Simulation summary

When AgTeSe4(010) surface (space group #13) (thickness t = 7.9 Å) is calculated with HISS, the theoretical E_gap is 0.00 eV.
When the (11-20) surface of Fe2CoNi (space group R3m) (7.4 Å film) is calculated with MACE-MPA-0 (machine-learned potential) (remark: doubtful: the cells may differ in a second way, such as a distortion that only some of them made, so their differences needn't come from the stated change), the E_surf is 2.37 J m⁻².
We ran DFT-r2SCAN on neutral Sb_In in In2GaAl3Sb6 (space group #115) (periodic cell with 24 atoms) and found that its theoretical occupied-unoccupied gap is 0.073 eV.
When an atomically thin sheet of VSnSe4 (space group #12) (layer count 2) is calculated with rVV10, the vacuum work function is 5.60 eV.
When neutral Sn_Ir in Sc3Ir2NiSn3 (space group #157) (periodic cell with 27 atoms) is calculated with DFT-r2SCAN, the density of states within about 0.4 eV of the Fermi energy is 0.336 states/eV per atom.
We ran HSE12s on Zr2Zn3(100) surface (space group #43) (thickness t = 4.6 Å) and found that its theoretical E_gap is 0.00 eV.
When ScTeS (space group #63) is calculated with DFT-r2SCAN, the density of states within about 0.4 eV of the Fermi energy is 0.266 states/eV per atom.
We ran DFT-r2SCAN on S_As in CsKAs2P (space group #69) (1 of 12 replaced) and found that its total magnetic moment per cell is 1 Bohr magnetons and its largest local magnetic moment (spin contribution) is 0.116 Bohr magnetons.
When Ag8Cu(001) surface (space group #2) (thickness t = 6.1 Å) is calculated with DFT-r2SCAN, the E_surf is 1.10 J m⁻².
When Ge substituting for Ga in Ti2GaN (space group P63/mmc) (1 in 8) is calculated with DFT-r2SCAN, the unit cell dimension a is 2.994 Å, the c lattice constant is 13.25 Å, the average bond length at the dopant site (12 nearest neighbors) is 2.872 Å and the relative change in mean atomic volume is -0.268 %.
When Br_S in RbAuZnS2 (space group #12) (1 of 12 replaced) is calculated with DFT-r2SCAN, the energy of substitution is 1.29 eV.
We ran DFT (LDA) on Ti4Fe(100) surface (space group #87) (thickness t = 7.1 Å) and found that its density of states within about 0.2 eV of the Fermi energy is 1.464 states/eV per atom.
When an atomically thin sheet of Bi2O2ClBr (space group #99) (layer count 2) is calculated with rev-vdW-DF2, the cleavage energy E_cl is 0.34 J m⁻².
We ran DFT-PBEsol on Cu_Te in Te (space group #152) (1 of 27 replaced) and found that its energy of substitution is 0.57 eV.
When HfZr2MoC4 (space group P-1) is calculated with DFT-r2SCAN, the density of states within about 0.4 eV of the Fermi energy is 0.318 states/eV per atom.
When neutral V_Br (2-fold site) in RbTaSBr4 (space group #5) (28-atom simulation cell, with respect to the elemental phases) is calculated with r2SCAN+D3(BJ), the E_form is 2.99 eV.
When ScNbO4(110) surface (space group #15) (thickness t = 9.0 Å) is calculated with DFT-PBEsol, the E_surf is 0.92 J m⁻².
We ran PET-OMat-S (machine-learned potential) on neutral V_Pt in CaPtP (space group #164) (54-atom simulation cell, with respect to the elemental phases) and found that its E_form is 1.68 eV.
When Sb_Sn in Ag2MnSnS4 (space group #82) (1 of 4 replaced) is calculated with DFT-HSE06, the theoretical maximum bandgap in the neighbourhood of the Fermi energy is 0.479 eV, the theoretical occupied-unoccupied gap is 0.399 eV, the total magnetic moment per cell is 1 Bohr magnetons and the largest local magnetic moment (spin contribution) is 4.426 Bohr magnetons. When undoped Ag2MnSnS4 (monoclinic) is measured, the band gap is 2.0 eV.
We ran DFT-PBEsol on the (001) surface of Ag2SO3 (space group P21/c) (4.7 Å film) and found that its CBM depth below vacuum is 3.59 eV.
When P_C (site 6 of 6) in GeSiC3 (space group #8) (1 of 18 replaced) is calculated with DFT (LDA), the density of states within about 0.4 eV of the Fermi energy is 0.133 states/eV per atom.
We ran AM05 on Sn_Al (site 2 of 2) in ScAl2B3N6 (space group #8) (1 of 6 replaced) (remark: doubtful: it includes the strain energy of another functional's geometry) and found that its energy of substitution is 5.77 eV.
We ran SevenNet-l3i5 (machine-learned potential) on Cr_V in Ta2Nb3VC3 (space group #156) (1 of 4 replaced) and found that its energy of substitution is 0.56 eV.
When CdAlSbS(11-20) surface (space group #160) (thickness t = 8.5 Å) is calculated with DFT-HSE06, the E_surf is 0.44 J m⁻².